First-principles data

When the point defect Ni_Sb (q = 0) in hexagonal InNi₂CoSb [P6̄m2] (30-site supercell) is calculated with DFT-r2SCAN (remark: doubtful: the cells may be in different spin or electronic states, so their differences needn't come from the stated change), the density of states within about 0.4 eV of the Fermi level is 0.768 states/eV per atom.
When Bi substituting for Si in Pt5PbSi [P4/mmm] (1 in 4) is calculated with AM05, the density of states within about 0.4 eV of the Fermi level is 0.270 states/eV per atom.
We ran DFT-r2SCAN on the point defect Ag_Pt (site 2 of 3) in tetragonal ZnPt₄Ca₂Si₃ [P4̄m2] (on 1 of 16 sublattice sites) and found that its density of states within about 0.4 eV of the Fermi level is 0.460 states/eV per atom.
We ran HSE12s on the point defect Zr_W in MoPt2-type Pt₂W (on 1 of 9 sublattice sites) and found that its density of states within about 0.4 eV of the Fermi level is 0.391 states/eV per atom.
When the point defect Cl_B in tetragonal Ru₅Nb₃B₂ [P4/mbm] (on 1 of 8 sublattice sites) is calculated with DFT-r2SCAN, the density of states within about 0.4 eV of the Fermi level is 0.382 states/eV per atom.
We ran TM on the point defect V_Ge (q = 0) (next to 2 Ge and 2 Sn) in orthorhombic Sn₄SiGe₃ [Pmm2] (32-site supercell) and found that its density of states within about 0.4 eV of the Fermi level is 0.235 states/eV per atom.
We ran DFT (LDA) on the point defect Bi_Sn (q = 0) in trigonal BiSn₂Ba₃O₉ [P3̄m1] (30-site supercell) and found that its density of states within about 0.4 eV of the Fermi level is 0.087 states/eV per atom.
We ran DFT-PBEsol on the point defect Zr_Ta in tetragonal Ni₂TaMg [P4/mmm] (on 1 of 8 sublattice sites) and found that its density of states within about 0.4 eV of the Fermi level is 0.697 states/eV per atom.
When the point defect Sb_Ge in tetragonal Sc₄Ge₂O [I4/mmm] (on 1 of 10 sublattice sites) is calculated with r2SCAN+SOC, the density of states within about 0.4 eV of the Fermi level is 0.750 states/eV per atom.
When the point defect Ni_Co in tetragonal Co₂UGe₂ [I4/mmm] (on 1 of 10 sublattice sites) is calculated with optB88-vdW+SOC, the density of states within about 0.4 eV of the Fermi level is 1.534 states/eV per atom, the net spin moment of the cell is 11.93 μB, the largest spin moment on one atom is 1.318 μB and the largest orbital moment on one atom, in size is 2.029 μB.
We ran r2SCAN+SOC on the point defect V_Mo (q = 0) (site 3 of 4) in cubic Mo₁₅Ta [Pm3̄m] (32-site supercell) and found that its density of states within about 0.4 eV of the Fermi level is 0.573 states/eV per atom.
When monoclinic Ga₅Cu₂Ba [C2/m] is calculated with MGGAC, the density of states within about 0.4 eV of the Fermi level is 0.290 states/eV per atom.